DFT results

compound  symmetry  method  electron DOS effective mass [mₑ]  effective density of states at the conduction band edge at 300 K [cm^-3]  gap to the next-higher conduction band [eV]  effective mass of holes [mₑ]  m$_h$* (DOS) [mₑ]  effective density of states at the valence band edge at 300 K [cm^-3]
CuSr$_2$O$_2$I  R$\bar{3}$m, no. 166  r²SCAN  2.5  9.9e+19  1.57  17  25  3e+21